Within WC, C substituting for N in rock-salt HfN [Fm-3m] (1 out of 16) (remark: doubtful: it includes the strain energy of another functional's geometry) is found to have a substitutional energy of 1.64 eV.
Within SevenNet-l3i5 (machine-learned potential), Ca substituting for Sr in SrGa2 [P6/mmm] (1 out of 8) is found to have a substitutional energy of 0.11 eV.